{"compound": "hydroxylated anatase TiO2(001), with 4.7 terminal OH per nm²", "system": "surface Ti atom (bonded to 4 O, and to O of the adsorbate; 1.5 Å below the adsorbate-free surface's top heavy atom) beside the adsorbed product of the step OH* + AcOH → OAc* + H2O, coverage 0.78 per nm²", "method": "PBEsol ΔSCF on r2SCAN+rVV10 geometries", "remark": "the real surface's full reconstruction is left out; its calibration, in a metal, may not carry over; the product may have lower forms; less sure for a transition metal in a compound", "BE(Ti 2p3/2) relative to E_vac of the surface prior to adsorption (single-line experimental calibration) [eV]": 462.89}
{"compound": "bare TiN(100)", "system": "surface Ti atom (bonded to 5 N, and to F of the adsorbate; 0.1 Å below the adsorbate-free surface's top heavy atom) beside intact adsorbed CF3, coverage 0.86 per nm²", "method": "RPBE ΔSCF on r2SCAN+rVV10 geometries", "remark": "its lab check passed, but had no case like this; its calibration, in a metal, may not carry over", "Ti 2p3/2 BE (vs. E_F, one-point calibration to experiment) [eV]": 454.97}